Mn4Al4Si3Ge (I4mm)
functional: PBEsol+DMFT
computed E<sub>g</sub>: 0.00 eV

ordered In<sub>0.2</sub>Al<sub>0.8</sub>As<sub>0.2</sub>Sb<sub>0.4</sub>P<sub>0.4</sub> (No. 44)
functional: r2SCANh
computed E<sub>g</sub>: 1.57 eV